Computed values

formula	case	functional	remark	result
one Au adatom on the Pt(111) surface biaxially compressed by 3%	-	transition-state theory on PBEsol	not checked against measurements; the adatom is partly embedded, or the surface buckles under it; probably depends on the cell's size; the prefactor is assumed, and may be tenfold off	per-path rate constant for hopping in the lowest-barrier direction at 25 °C 1.6e+10 s⁻¹; per-path rate constant for hopping in the lowest-barrier direction at 100 °C 6.7e+10 s⁻¹; per-path rate constant for hopping in the lowest-barrier direction at 250 °C 3.7e+11 s⁻¹
zb-GaN:Be,Sn with Be on 8.33% and Sn on 8.33% of cation sites	relaxed lattice parameters and positions (zero stress), one Ga40Be4Sn4N48 SQS, no configurational averaging	r²SCAN+rVV10	-	effective coordination number of N 3.9; mean N bond length 1.939 Å
the aqueous cleavage of the Si-Si bond of Si(OH)3-Si(OH)3 (a cluster model of silicon) by F⁻	3 further explicit waters, etchant at 1 mol/L, associative path	LC-ωPBE-D3(BJ)/SMD//B3LYP-D4	this method missed its lab check	Gibbs free energy barrier at 25 °C (largest rise from the reactants or any preceding minimum) 92.3 kJ/mol; log10(k_Eyring/s⁻¹) per bond at 25 °C with 1 mol/L etchant -3.4
oxygen vacancy (V_O) in the vicinity of the HfO2/Si(001) interface	1.1 Å into the amorphous HfO2 from interface 1, the upper (001) face of Si against HfO2, total charge +2, reaction: H in the O vacancy + H on a nearby anion → the vacancy + H2	r²SCAN + transition-state theory with a kT/h prefactor	one path at one site in one model; the H2 is bound to the site; not checked against measurements	log₁₀ of the forward reaction rate (s⁻¹) including zero-point energy at 125 °C -19.9; log₁₀ of the forward reaction rate (s⁻¹) including zero-point energy at 400 °C -6.3
amorphous In-Ga oxide (In:Ga = 2:1)	In atom (with a share of the trapped electrons; neighbours O at 2.06, 2.11 and 2.13 Å; nearest metal Ga at 2.64 Å; 5.34 Å from the defect) at interstitial H (charge -1; as a hydroxyl; nearest metals In at 2.5 Å, In at 2.7 Å, In at 2.7 Å, In at 2.7 Å and In at 2.8 Å)	DFT (r2SCAN)	a learned potential made the glass; metals trap two of the electrons, and in HSE06 such forms are almost never as stable as charge +1; includes a lasting rearrangement of the glass	additional s electron count in the atom's sphere compared with its defect-free value 0.11
2H-MoS2:N (P63/mmc, [N] = 7.7×10²⁰ cm⁻³, 2.08% of S sites)	layered bulk, periodic dopants (q = 0), undoped r2SCAN+rVV10 cell, w/o SOC	r²SCAN on r²SCAN+rVV10 geometries	not checked against measurements	hole Fermi energy measured down from the top of the valence band 0.307 eV; E_CBM − EF 1.234 eV
polar orthorhombic HfO2 (space group 29) with cation-site Be at 3.12% and compensating O vacancies on 1.56% of the O sublattice	(111) thin film under -2% epitaxial strain, equal biaxial, one Hf31BeO63 SQS supercell, single-domain, Cartesian 1 along the longest lattice vector of the polar cell, 3 along +P with fluorite as the zero of polarization	r²SCAN+rVV10	not checked against measurements	elastic stiffness constant C11 426 GPa; elastic stiffness constant C22 408 GPa; elastic stiffness constant C33 376 GPa; elastic stiffness constant C23 137 GPa; elastic stiffness constant C13 138 GPa; elastic stiffness constant C12 180 GPa
reaction Rh(EtCp)(chd)* → Rh(cyclo[C(CHCH3)CHCHCHCH])(chd)* + H* on Rh(111) precovered with 5.7 NH per nm²	1.57 nm² cell, chd: 1,3-cyclohexadiene	RPBE//rev-vdW-DF2	the barrier may be too high, as the path starts above the reactants' lowest state; the reactant is unbound in this method, so this means little	energy barrier for the surface reaction from the adsorbed initial state 2.19 eV
amorphous In-Zn oxide (In:Zn = 1:1)	In atom (neighbours O at 2.10, 2.17, 2.18 and 2.20 Å; H at 1.83 Å; nearest metal In at 3.25 Å; 1.83 Å from the defect) at an O vacancy holding one H (charge 0; as H on metal; the missing O was bonded to 3 In; nearest metals In at 2.0 Å, In at 2.3 Å, Zn at 2.8 Å, In at 2.8 Å and Zn at 3.2 Å)	LAK on r²SCAN geometries	a learned potential made the glass; it may ionize in a larger cell; this form is never the stable one in HSE06	spin-up minus spin-down s-electron count in the atomic PAW sphere -0.003 electrons; p contribution to the atom's net spin in its projector augmented-wave (PAW) sphere -0.002 electrons; spin-up minus spin-down d occupation in the atom's PAW sphere 0.004 electrons
gas-phase protolysis MoCp2Cl2 + CH3OH → Mo(CH3O)CpCl2 + CpH	-	PBE0-D3(BJ)//ωB97X-D3(BJ)	the same calculation in ωB97M-V missed its lab check on transition metals' reaction enthalpies	ΔHr(T = 298 K) 59.9 kJ/mol
unsupported 6-cation-layer Hf0.5Zr0.5O2 (-111) slab cleaved from the monoclinic P21/c phase	Hf and Zr in alternate planes, bare, doped with 1 Ce for Hf per 44 Å² cell, dopants in the middle layers	r²SCAN on r²SCAN+rVV10 geometries	not checked against measurements	solution energy per cerium atom from fluorite CeO2, releasing monoclinic HfO2 0.921 eV per Ce; abs. change in face-to-face E_vac offset (doped vs. undoped) 0.09 eV
a-Ga-Zn-O (cation ratio Ga:Zn = 1:1)	O atom (bonded to 1 Ga and 2 Zn; to 1 Ga and 3 Zn without the defect; 1.96 Å from the defect) at interstitial H (charge +1; as a hydroxyl; nearest metals Ga at 2.4 Å, Ga at 2.5 Å, Ga at 2.6 Å, Zn at 2.9 Å and Zn at 3.1 Å)	LAK on r²SCAN geometries	such values missed their lab check; a learned potential made the glass; includes a lasting rearrangement of the glass	nuclear quadrupole coupling constant C_Q of ¹⁷O -4.22 MHz